pristine Ru(0001), reaction SiH(NMe2)3 → Si(NMe2)3* + H* (SiH(NMe2)3 = tris(dimethylamino)silane) at a full inhibitor layer of butanethiol (bound by BuSH → C4H9S* + ½ H2; 5.7 per nm²), less one molecule per cell,, surface cell area 1.57 nm², p = 10 Pa / transition-state theory on rev-vdW-DF2//r2SCAN+rVV10 (remark: not checked against measurements; a higher saddle may lie on the way; assumes that the H is carried off; with estimated vibrations) / log10(net TOF / s⁻¹) at 150 °C, without competing reactions -35.4 / log10(net TOF / s⁻¹) at 250 °C, without competing reactions -29.4 / log10(net TOF / s⁻¹) at 350 °C, without competing reactions -25.3